hexagonal KRhO₂ (space group P6₃/mmc) was studied in DFT-HSE06, where its theoretical VBM–CBM gap equals 3.23 eV. orthorhombic CdSbS₂Cl (space group Pnma) was studied in DFT-HSE06, where its theoretical VBM–CBM gap equals 2.38 eV.